Simulation summary

formula, space group, system, theory, remark, result
InBP2, "P3m1, no. 156", -, TASK, -, DOS near EF (about ±0.4 eV) 0.062 states/eV per atom
Pd12NiSn3, "P4/mmm, no. 123", "N_{i}^{0}, 32 atoms per supercell, pure elements as reference", PET-OMat-S (machine-learned potential), -, defect formation enthalpy ΔHf 0.70 eV
Cs2MnSnTe4, "Fddd, no. 70", "(001) face, t_film = 6.3 Å", GGA-PBEsol, -, γ_surf 0.11 J m⁻²
Be3ZnO4, "I-42m, no. 121", "(100) face, t_film = 10.0 Å", GGA-PBEsol, -, computed band gap 0.52 eV
zinc-blende GaBi, F-43m, -, GGA-PBEsol, -, volume 31.7 Å³/atom
ScNi, -, "(110) film, about 9 Å thick", HSE, -, E_vac − EF 3.48 eV
Ta6Nb, "R-3, no. 148", "(10-11) face, t_film = 8.2 Å", r²SCAN, -, γ_surf 2.82 J m⁻²
PdCu4Ni2, P-1, -, r2SCAN+rVV10, -, computed band gap 0.00 eV
MnFe9Pt2, P4/mmm, -, GGA-PBEsol, doubtful, DOS near EF (about ±0.4 eV) 1.239 states/eV per atom; spin polarization near EF -10.94 %; largest on-site spin moment 2.576 Bohr magnetons
Na4AgCl5, "R-3m, no. 166", "(11-20) face, t_film = 4.0 Å", r²SCAN, -, EA 2.20 eV
SrFeO2Cl, C2/m, "(010) surface, 7.8 Å film", HSE12s, not the ground state, computed band gap 3.83 eV
Hf2Ti3CN4, "I4mm, no. 107", "O_{N} (site 2 of 4), 1 out of 20", HSE, doubtful: it includes the strain energy of another functional's geometry, ΔE_sub -1.27 eV